Calculated properties

compound, symmetry, case, theory, remark, result, experiment
FeV2O6, P-1, "(100) surface, on: anion", r²SCAN+U, -, E_ads(H) on an anion -0.50 eV, -
Ca4PtCu3, Pmm2, -, r2SCAN, -, net spin moment 0.00 μB/atom, -
Pt5S4, P21/c, (001) surface plane, r²SCAN+rVV10, -, vacuum work function 5.53 eV, -
Hf2ZrO, Cc, -, r2SCAN, 69% if the elements aren't told apart, relative area of the most exposed facet family in the Wulff construction 24 %, -
stephanite (Ag5SbS4), -, -, r²SCAN+rVV10, -, calculated density 6.38 g cm⁻³; energy relative to competing phases 6 meV/atom; E_coh per atom 3.27 eV/atom, density = 6.2 g/cm³ (stephanite)
alpha-dimagnesium tricarbide, -, -, r2SCAN, -, formation energy per atom 0.06 eV/atom, formation enthalpy = 79.5 kJ/mol (298 K)
Fe5Ga2Al, I4/mmm, -, r2SCAN, -, net spin moment 1.52 μB/atom, -
CaMnF6, R-3, -, r²SCAN+U, -, G 18 GPa; tensile modulus 38 GPa, -
Sc4Te3S2, C2/m, -, r2SCAN, -, formation energy per atom -1.67 eV/atom, -
Th2S3-type dititanium trioxide, Pnma, -, HSE06, -, theoretical band gap Eg 0.83 eV, "Ti2O3 (corundum, R-3c): band gap = 0.2 eV (approximate, semiconducting phase below 390 K)"
CaPt5, P6/mmm, (21-31) surface plane, r2SCAN, -, surface energy 1.70 J m-2, -
Co2Si (dicobalt silicide), Pnma, "(013) surface plane, non-spin-polarized", r2SCAN, -, surface energy 2.41 J m-2, -
PbTi2O6, Pbcn, -, r2SCAN, -, self-trapping energy for holes 0.36 eV; energy of the self-trapped hole level above the valence band maximum 1.22 eV, -
Ba4Si2Te5Se3, P1, -, r²SCAN+rVV10, -, calculated density 5.11 g cm⁻³; energy relative to competing phases 7 meV/atom; E_coh per atom 4.24 eV/atom, -
In2ZrSe3, P21/m, (10-1) surface plane, r²SCAN+rVV10, -, VBM depth below vacuum 4.75 eV, -
W15IrC16, Fmm2, isolated Ir impurity, r2SCAN, -, dopant heat of solution ΔH_sol 1.60 eV; dissolution energy per dopant atom at saturation 1.97 eV; volume change per dopant atom -1.0 Å^3; solute-vacancy binding energy 0.86 eV, -
Ge2Te3, R-3m, -, r²SCAN+D4, -, calculated density 6.32 g cm⁻³; energy relative to competing phases 53 meV/atom; electronic density of states at the Fermi level N(EF) 0.54 per eV per atom, -
Lu2TiO5, Cmcm, -, HSE06, -, theoretical band gap Eg 4.80 eV, -
YGa31O48, P1, -, r²SCANh, -, formation energy per atom -2.08 eV/atom, -
Ba2SrWO6, C2/m, -, HSE06, -, theoretical minimum direct band gap 4.45 eV, -
CdSnGeAsP, P1, (232) surface, r²SCAN+rVV10, -, surface energy 0.79 J m-2, -
Na3Ti8O16, Pm, -, r2SCAN, the magnetic order is undecided, net spin moment 0.11 μB/atom, -
anti-CdI2-type dititanium monoxide, -, non-spin-polarized, r2SCAN, -, calculated density 5.11 g cm⁻³; E_coh per atom 6.05 eV/atom; electronic density of states at the Fermi level N(EF) 0.31 per eV per atom, "Ti2O (hexagonal, P-3m1): density = 5 g/cm³ (X-ray density)"
CuMnInSe3, Cm, -, r²SCAN+rVV10, -, largest atomic magnetic moment 4.21 μB; volume magnetization μ0M 0.00 T; energy gain of the FM state over the most stable alternative spin configuration -43 meV per magnetic atom, -
Ti8Hg4CN3, P-3m1, (10-11) surface plane, r2SCAN, -, surface energy 1.78 J m-2, -
La2MgNi2, P4/mbm, "(301) surface plane, non-spin-polarized", r2SCAN, perhaps lowered by a distortion, surface energy 0.95 J m-2, -
MgCd7O8, P3m1, -, r2SCAN, -, bulk modulus B 106 GPa, -
Mg3Ir5Si2, P4/mbm, -, r2SCAN, -, net spin moment 0.00 μB/atom, -
SrMg16Al12, I-43m, (321) surface plane, r2SCAN, -, surface energy 0.82 J m-2, -
Sc5Ga2Te2, Cmce, -, r2SCAN, -, largest atomic magnetic moment 0.49 μB; volume magnetization μ0M 0.17 T; absolute DOS spin polarization at EF 83 %; energy gain of the FM state over the most stable alternative spin configuration 14.4 meV per magnetic atom, -
K2UO4 (potassium monouranate), I4/mmm, -, r2SCAN, -, volumetric strain ΔV/V0 due to filling with Li 18.3 %; average Li insertion potential vs. Li metal 0.74 V; average binding energy per Li atom in the voids 0.74 eV; incorporated Li content x (atoms/f.u.) 1; ΔE vs. competing phases (Li-filled host) 77 meV/atom, -
NiRhSb6, C2/m, -, PBEsol, -, bulk modulus B 91 GPa, -